Computed values

| compound | symmetry | functional | elastic constant C44 [GPa] | Poisson's ratio (Hill average) | longitudinal speed of sound in a polycrystal [km/s] | transverse speed of sound in a polycrystal [km/s] | elastic Debye temperature [K] |
|---|---|---|---|---|---|---|---|
| C5CrHfTi3 | R3m | PET-OMat-S (machine-learned potential) | 166.5 | 0.238 | 8.082 | 4.740 | 718.5 |
| Sr2WO4 | I4/mmm | MACE-MPA-0 (machine-learned potential) | 46.79 | 0.307 | 5.316 | 2.805 | 379.9 |
| NaScSe2 | P63/mmc | PET-OMAD-S (machine-learned potential) | 16.09 | 0.286 | 4.298 | 2.351 | 275.4 |
| As2CdPb | I-42d | DFT (r2SCAN) | 28.85 | 0.313 | 3.436 | 1.794 | 192.3 |
| NaIn4I5 | R-3m | PET-OMat-S (machine-learned potential) | 10.29 | 0.318 | 2.210 | 1.142 | 109.5 |
| AlNb2 | I4/mmm | PET-OMat-S (machine-learned potential) | 66.44 | 0.321 | 5.846 | 3.000 | 384.0 |
| Li2CdSiS4 | I-42m | PET-MAD-S 1.6 (machine-learned potential) | 24.31 | 0.307 | 5.020 | 2.647 | 322.1 |
| Nb2SiC | P63/mmc | SevenNet-l3i5 (machine-learned potential) | 128.2 | 0.287 | 6.652 | 3.635 | 498.7 |